When K2Cr2SiSe6 [C2/m] is calculated with r²SCAN+rVV10, the VB1–VB2 splitting in the spin channel of the VBM is 0.00 eV.